Simulation summary

gas-phase dissociation WCl5(NHMe2) → WCl4(NHMe2) + Cl / ωB97M-V//ωB97X-D3(BJ) (remark: not checked against measurements) / bond dissociation energy at 0 K 2.59 eV